Computed values

Formula, Case, Functional, Remark, Arrhenius activation energy of molecular desorption (250 °C) [eV], Log10 of the rate constant of molecular desorption in s⁻¹ (150 °C), Log10 of the rate constant of molecular desorption in s⁻¹ (250 °C), Log10 of the rate constant of molecular desorption in s⁻¹ (350 °C)
clean tungsten (110) surface, "HfCl4 adsorbed on a full inhibitor layer of butanoic acid (bound by nPrCOOH → C4H7O* + O* + ½ H2; 4.0 per nm²), less one molecule per cell,, lateral cell area: 1.48 nm²", transition-state theory on optB88-vdW//r2SCAN+rVV10, not checked against measurements; with estimated vibrations, 1.91, -4.4, -0.1, 2.9